DFT results

[r2SCAN+SOC] HfTiMnRh [P4mm], (110) slab, 4.4-Å-thick slab (remark: doubtful): surface energy = 1.9 J/m²
[r2SCAN+rVV10] Mg₂Nb₂O₇ [C2/m], (010) slab, 4.4-Å-thick slab: surface energy = 0.9 J/m²
[PBEsol] Ru₅Ni₃ [P6̄m2], (112̄0) slab, 6.6-Å-thick slab: surface energy = 3.2 J/m²
[r2SCAN] Hf2Nb2CN2 [Imm2], (010) surface, 8.9 Å film: surface energy = 1.8 J/m²
[HSE06] Y₂CuTe [Cmcm], (100) slab, 8.1-Å-thick slab (remark: doubtful: it includes the strain energy of another functional's geometry): surface energy = 0.9 J/m²
[SevenNet-l3i5 (machine-learned potential)] YRhPdZn [F-43m], (110) surface, 9.1 Å film: surface energy = 0.7 J/m²
[HSE06] Zr₄In₂N [I4₁/amd], (001) slab, 13.8-Å-thick slab (remark: doubtful: it includes the strain energy of another functional's geometry): surface energy = 1.2 J/m²
[r2SCAN-L] Cr₂Co [I4/mmm], (001) slab, 11.1-Å-thick slab (remark: doubtful: it includes the strain energy of another functional's geometry): surface energy = 3.4 J/m²